DFT results

hexagonal tungsten carbide (#187), nitrogen atom occupying a carbon lattice site, sublattice concentration 1/18
functional: PET-OMat-S (machine-learned potential)
energy of substitution: -0.88 eV

CoNi$_{3}$Si$_{8}$ (cobalt nickel silicide) (#47), zinc atom occupying a nickel lattice site (site 2 of 2), sublattice concentration 1/6
functional: LDA
energy of substitution: 3.33 eV

ZrNb$_{2}$CN$_{2}$ (#12), hafnium atom occupying a zirconium lattice site, sublattice concentration 1/5
functional: LDA
remark: doubtful: it includes the strain energy of another functional's geometry
energy of substitution: -0.11 eV

SrIn$_{2}$P$_{2}$ (strontium indium phosphide) (#194), lanthanum atom occupying a strontium lattice site, sublattice concentration 1/6
functional: MACE-MPA-0 (machine-learned potential)
energy of substitution: -0.40 eV

InAlSb2 (I-42d), Te substituting for Sb, 1 in 16
functional: r²SCAN
remark: doubtful: it includes the strain energy of another functional's geometry
energy of substitution: 0.21 eV

ThCr2Si2-type YIr$_{2}$Si$_{2}$, tin atom occupying a silicon lattice site, sublattice concentration 1/10
functional: PBEsol
remark: doubtful: it includes the strain energy of another functional's geometry
energy of substitution: 2.00 eV

NbMoS$_{4}$ (niobium molybdenum sulfide) (#8), bismuth atom occupying a sulfur lattice site (site 1 of 4), sublattice concentration 1/24
functional: PET-MAD-S 1.6 (machine-learned potential)
remark: doubtful: it includes the strain energy of another functional's geometry
energy of substitution: 2.00 eV

H$_{2}$ZnSiO$_{4}$ (#6), aluminum atom occupying a silicon lattice site, sublattice concentration 1/4
functional: PET-OMat-S (machine-learned potential)
energy of substitution: 0.05 eV

cubic lanthana, scandium atom occupying a lanthanum lattice site (site 2 of 2), sublattice concentration 1/16
functional: LDA
remark: doubtful: it includes the strain energy of another functional's geometry
energy of substitution: 0.10 eV

Ti2VPt (Fm-3m), Ag substituting for Pt, 1 in 8
functional: PBE
remark: doubtful: it includes the strain energy of another functional's geometry
energy of substitution: 2.89 eV

ZB indium(III) phosphide, lead atom occupying an indium lattice site, sublattice concentration 1/27
functional: PBEsol
remark: doubtful
energy of substitution: 1.36 eV

Zr$_{2}$InC MAX phase (#194), zinc atom occupying an indium lattice site, sublattice concentration 1/8
functional: LDA
remark: doubtful: it includes the strain energy of another functional's geometry
energy of substitution: 1.14 eV

ordered Mg$_{0.5}$Zn$_{0.5}$Cl$_{2}$ (#12), bismuth atom occupying a magnesium lattice site, biaxially strained by +1.6% in (100) (hexagonal {0001}), doped at 1 in 6
functional: MACE-MPA-0+D3(BJ) (machine-learned potential)
energy of substitution: 3.62 eV

Ag-Cu-Sn compound Ag$_{5}$CuSn$_{2}$ (#6), lithium atom occupying a silver lattice site (site 1 of 5), sublattice concentration 1/20
functional: r²SCAN
remark: doubtful: it includes the strain energy of another functional's geometry
energy of substitution: -0.82 eV

MgCdZn$_{4}$O$_{6}$ (magnesium cadmium zinc oxide) (#156), indium atom occupying a zinc lattice site (site 4 of 4), sublattice concentration 1/12
functional: PET-MAD-S 1.6 (machine-learned potential)
energy of substitution: 0.36 eV

Pb$_{4}$Sn$_{3}$S$_{2}$Se$_{5}$ (#5), aluminum atom occupying a tin lattice site (next to 6 Se), sublattice concentration 1/6
functional: PBE
remark: doubtful
energy of substitution: 0.19 eV

2H-WSSe (P63mc), Br substituting for Se, 1 in 8
functional: PBEsol
remark: doubtful: it includes the strain energy of another functional's geometry
energy of substitution: 1.32 eV

ordered In$_{0.6}$Al$_{0.4}$As$_{0.2}$Sb$_{0.8}$ (#8), silicon atom occupying an indium lattice site (site 2 of 3), sublattice concentration 1/9
functional: PBE
remark: doubtful
energy of substitution: 0.93 eV

Sc$_{3}$InGa$_{2}$N$_{6}$ (scandium indium gallium nitride) (#8), carbon atom occupying a nitrogen lattice site (next to 1 Ga and 5 Sc), sublattice concentration 1/12
functional: MACE-MPA-0 (machine-learned potential)
energy of substitution: 2.82 eV

NiAs-type NiBi (P63/mmc), Pb substituting for Bi, 1 in 16
functional: PET-MAD-S 1.6 (machine-learned potential)
energy of substitution: 0.06 eV

SnSb2S2Te2 (R3m), As substituting for Te (3-fold site), 1 in 8
functional: PET-MAD-S 1.6 (machine-learned potential)
remark: doubtful: it includes the strain energy of another functional's geometry
energy of substitution: 0.20 eV

AgGaNBr (#160), germanium atom occupying a gallium lattice site, sublattice concentration 1/7
functional: PET-OMAD-S+D3(BJ) (machine-learned potential)
energy of substitution: 0.90 eV

wurtzite boron nitride, zinc atom occupying a boron lattice site, sublattice concentration 1/24
functional: MACE-MPA-0 (machine-learned potential)
energy of substitution: 5.26 eV

Ruddlesden–Popper Sr$_{3}$Ti$_{2}$O$_{7}$, lanthanum atom occupying a strontium lattice site (12-fold site), sublattice concentration 1/12
functional: PBEsol
energy of substitution: -0.89 eV